Calculated properties

Task: estimate the r2SCAN+D3(BJ) result for C$_{12}$H$_{10}$I$_2$CdN$_2$O$_4$ in P$\bar{1}$, #2.
Answer: average volume per atom 12.6 A^3/atom

Q: What does DFT (r2SCAN) give for GaIn$_2$Mg$_3$Ba$_3$ in P$\bar{6}$2m, #189?
A: The average volume per atom is 32.7 A^3/atom.

Q: What does DFT (PBEsol) give for Pb$_2$CoMn$_3$V$_2$ in R3m, #160?
A: The lowest zone-centre optic mode frequency (negative when imaginary) is 78.47 cm⁻¹.

Task: estimate the PET-OMat-S (machine-learned potential) result for VHf$_2$ in C2/m, #12 (remark: doubtful: the cell is unstable against strain in DFT).
Answer: B$_0$ 104 GPa

Task: estimate the hybrid DFT (HSE06) result for HfZnN$_2$ in P3m1, #156.
Answer: computed lowest direct bandgap 3.682 eV, G$_{Hill}$ 95.80 GPa, polycrystalline Young's modulus (Hill) 247.7 GPa, C11 381.4 GPa, C12 136.6 GPa and C13 93.04 GPa

Q: What does DFT (LDA) give for Ti$_3$MoS$_4$Se$_4$ in P3m1, #156?
A: The N(E) within ~0.4 eV of E$_F$ is 0.423 states/eV per atom.

Q: What does DFT (r2SCAN) give for PtNi$_3$Ca$_8$ in Pm, #6 (-0.8% uniaxial strain parallel to [001])?
A: The average volume per atom is 29.2 A^3/atom.

Task: estimate the MACE-MPA-0 (machine-learned potential) result for Zn$_2$CdSnO$_4$ in P3m1, #156.
Answer: average volume per atom 14.8 A^3/atom

Task: estimate the PET-OMat-S (machine-learned potential) result for Al$_3$Ti$_2$W in Amm2, #38.
Answer: ΔH$_f$ -0.25 eV per atom

Q: What does hybrid DFT (HSE06) give for CoSbSe4 in C2/m (remark: doubtful: it includes the strain energy of another functional's geometry)?
A: The ΔH$_f$ is -0.20 eV per atom.

Q: What does DFT (PBEsol) give for Zn$_4$LiBa$_5$ in P4/mmm, #123 (remark: without LO-TO splitting)?
A: The highest-frequency Γ mode without LO–TO splitting is 210 cm⁻¹.

Q: What does DD-r2SCANH give for MnKCsCl$_4$Br$_2$ in I$\bar{4}$m2, #119?
A: The net magnetization is 0.33 μB/atom.

Q: What does DFT (PBEsol) give for Pb$_4$In$_2$CuAu in P3m1, #156 (remark: doubtful)?
A: The N(E) within ~0.2 eV of E$_F$ is 0.411 states/eV per atom.

Task: estimate the DFT (r2SCAN) result for AlScPAs in I4$_1$md, #109.
Answer: average volume per atom 18.7 A^3/atom

Task: estimate the hybrid DFT (HSE06) result for Al$_4$CuPtLa$_2$ in Amm2, #38.
Answer: N(E) within ~0.2 eV of E$_F$ 0.269 states/eV per atom

Q: What does DFT (r2SCAN) give for trigonal HfZrSnO6 in #156?
A: The ΔH$_f$ is -3.07 eV per atom.

Q: What does vdW-DF-cx give for AlZn$_2$Ni in P6$_3$/mmc, #194?
A: The N(E) within ~0.2 eV of E$_F$ is 0.249 states/eV per atom.

Task: estimate the DFT (PBEsol) result for Cd$_2$ZrSb in I$\bar{4}$m2, #119.
Answer: lowest zone-centre optic mode frequency (negative when imaginary) 77.14 cm⁻¹

Task: estimate the PBEsol+D3(BJ) result for C20H14N2S6 in P21/c.
Answer: computed VBM–CBM gap 0.85 eV

Task: estimate the DFT (LDA) result for InWOBr$_4$ in C2/m, #12 (remark: doubtful: the average over energy may be far from the value at the Fermi level itself, and can even change the other way).
Answer: N(E) within ~0.2 eV of E$_F$ 0.710 states/eV per atom

Task: estimate the DFT (PBEsol) result for Mn$_5$NiRh$_4$ in P3m1, #156.
Answer: ΔH$_f$ -0.03 eV per atom

Q: What does PET-OMat-S (machine-learned potential) give for TaNi6Ga in P4/mmm?
A: The average volume per atom is 11.8 A^3/atom.

Q: What does RPA@r2SCAN give for IrSi2 in Fm-3m?
A: The ΔH$_f$ is -0.42 eV per atom.

Task: estimate the DFT (LDA) result for ordered Ba$_{2.5}$Sr$_{0.5}$LaIn$_4$ in I4/mmm, #139.
Answer: N(E) within ~0.4 eV of E$_F$ 0.771 states/eV per atom